Crystal & Symmetry & Case & Functional & Remark & Result \\
\hline
the aqueous cleavage of the Si-H bond of SiH(GeH3)2-H (a cluster model of SiGe) by water (helped by NH3) & - & 3 further explicit waters, etchant at 1 mol/L, an alternative to the lowest path found, associative path & ωB97M-V/C-PCM//B3LYP-D4 & this method missed its lab check & activation free energy at 25 °C (largest rise from the reactants or any earlier minimum) 108.1 kJ/mol \\
w-AlN & - & germanium substituting for aluminum next to a vacant nitrogen site (Ge$_\text{Al}$–Va$_\text{N}$), charge +1, spin 1/2, about Cs symmetry, nucleus: Al with 3 N at 1.86 to 1.89 Å, 3.11 Å from the atom with the most spin, mean of 2 alike & PBEsol on HSE06 geometries & - & ²⁷Al C$_{Q}$ 13.0 MHz; local spin population from Voronoi analysis 0.135 electrons \\
gas-phase abstraction Ni(Me-amd)2 + CH3 → Ni(CH3NC(CH3)NCH2)(Me-amd) + CH4 & - & Me-amd: N,N'-dimethylacetamidinate & ωB97X-D3(BJ) & spin-contaminated & entropy of reaction at 298 K and 1 bar 5.6 J/(mol K); ΔZPE of reaction 5.6 kJ/mol \\
4H-SiC & P63mc & Cl on C's site next to N on C's site, 4H polytype, charge +1, spin 1/2, on the hexagonal site of C and the hexagonal site of C, about C1 symmetry, nucleus: C with 4 Si at 1.83 to 1.90 Å, 1.83 Å from the atom with the most spin & r2SCAN on HSE06 geometries & in a test radical the isotropic part was over 25% off the all-electron value & isotropic HFCC for ¹³C 30.1 MHz; b(¹³C) (where A∥ = a + 2b) 2.26 MHz \\
alpha-quartz SiO2 & P3221 & C on O's site next to Mg on Si's site, in its lowest form at each charge & HSE06 & the supercell may bias an open shell's anisotropy; depends on the cell's size; not checked against measurements & formation energy relative to the unstrained crystal at -1.5% hydrostatic volume strain, charge -1, Fermi energy at the valence band edge 2 meV; formation energy relative to the unstrained crystal at +1.5% hydrostatic volume strain, charge -1, Fermi energy at the valence band edge 8 meV; ΔE$_{form}$ (-2% biaxial strain, (001) plane, q = -1, E$_{F}$ at VBM) -127 meV; ΔE$_{form}$ (+2% biaxial strain, (001) plane, q = -1, E$_{F}$ at VBM) 210 meV; formation energy at -1% strain under [100] uniaxial stress relative to the unstrained crystal, charge state -1, energetically most favourable orientation, Fermi level at the valence band maximum -123 meV; formation energy at +1% strain under [100] uniaxial stress relative to the unstrained crystal, charge state -1, energetically most favourable orientation, Fermi level at the valence band maximum -83 meV \\
amorphous oxide with a metal composition of In:Ga:Zn = 3:2:1 & - & O atom (neighbours Ga at 1.88 Å (which has 4 O), Ga at 2.01 Å (5 O), In at 2.13 Å (5 O), In at 2.45 Å (5 O); 3.39 Å from the defect) at an O vacancy (charge 0; the missing O was bonded to 1 In, 1 Ga and 2 Zn; nearest metals In at 1.7 Å, Zn at 1.9 Å, Zn at 2.2 Å, Ga at 2.6 Å and In at 3.6 Å) & r2SCAN & not checked against measurements; a learned potential made the glass; includes a lasting rearrangement of the glass; with the core hole its sign may differ & ΔE$_{B}$(O 1s, initial state) with respect to the pristine-film O average 0.95 eV; initial-state O 1s core-level binding energy shift relative to the same atom in the defect-free structure -0.41 eV \\
hydroxylated monoclinic HfO2(-111), with 2.3 terminal OH and 2.3 bridging OH per nm² & - & band of the symmetric Mo-F stretch of F bonded to Mo (one mode per cell) at the reacting site after the step O-MoF5* + H2O → O-MoF4(OH)* + HF (earlier: MoF6 binds at O-H and loses F as HF), 1.3 nm² cell & r2SCAN+rVV10 & such values missed their lab check in r2SCAN+rVV10; other bonds also changed, which the equation doesn't show; the product may have lower forms & ω$_{harm}$ 678 cm-1; harmonic frequency with H replaced by D 679 cm-1 \\
amorphous In-Ga-Zn oxide (In:Ga:Zn = 2:1:3) & - & O atom (bonded to 2 In and 2 Zn; 3.04 Å from the defect) at an O vacancy (charge 0; the missing O was bonded to 2 In and 2 Zn; nearest metals Zn at 1.4 Å, In at 1.8 Å, Zn at 1.9 Å, In at 2.5 Å and In at 3.5 Å) & r2SCAN & not checked against measurements; a learned potential made the glass; with the core hole its sign may differ & ΔE$_{B}$(O 1s, initial state) with respect to the pristine-film O average -0.23 eV; initial-state O 1s core-level binding energy shift relative to the same atom in the defect-free structure -0.01 eV \\
amorphous InGaO_x (In/Ga = 1/5) & - & O atom (bonded to 1 In and 2 Ga; to 2 Ga without the defect; 2.67 Å from the defect) at interstitial H (charge -1; as H on metal; nearest metals In at 1.7 Å, Ga at 2.3 Å, Ga at 2.7 Å, Ga at 2.9 Å and Ga at 3.0 Å) & HSE06 on r2SCAN geometries & such values missed their lab check; a learned potential made the glass; usually not the lowest form at this charge; includes a lasting rearrangement of the glass & ¹⁷O quadrupolar coupling constant C_Q 5.43 MHz \\
bare (110) face of GaP & - & reaction H2Se(g) → SeH* + H* (dissociative adsorption; SeH goes to the Ga atom and H to the P atom) at two bonded surface atoms (bare Ga and bare P), lateral cell size 1.25 nm² & HSE06-D3(BJ)//r2SCAN+rVV10 & not checked against measurements & reactant adsorption energy (negative if bound) -1.11 eV; product energy relative to the isolated reactants -1.57 eV \\
reaction Si3H8* → SiH3SiH2* + SiH3* on Ni-terminated δ-Ni2Si(100) (axes b < a < c) precovered with 13.4 Si per nm² & - & lateral cell area: 1.05 nm² & harmonic transition-state theory on r2SCAN+rVV10//rev-vdW-DF2 & the same calculation in rev-vdW-DF2 missed its lab check on clean surfaces' barriers; the surface itself rearranges & base-10 logarithm of the forward reaction rate constant in s⁻¹ at 200 °C 6.8; base-10 logarithm of the forward reaction rate constant in s⁻¹ at 300 °C 7.6; base-10 logarithm of the forward reaction rate constant in s⁻¹ at 400 °C 8.3; lg(k$_{rev}$/s⁻¹) at 300 °C, site-normalised, unit coverages -9.7; log10 of the reaction probability per gas-surface collision at 300 °C -4.0 \\
aqueous oxidation of the Si-Si bond of SiF-Si across the dimer of a nine-atom cage cut from Si(100) and capped with H (a cluster model of silicon) by HO2⁻ & - & extra explicit H2O: 3, etchant: 1 mol/L, reaction type: multistep oxidation & ωB97M-V/SMD//B3LYP-D4 & this method missed its lab check; the change with temperature is unreliable; rough, as its top isn't a saddle & activation free energy at 80 °C (largest rise from the reactants or any earlier minimum) 35.7 kJ/mol; log10(k$_{Eyring}$/s⁻¹) per bond at 80 °C with 1 mol/L etchant 7.6 \\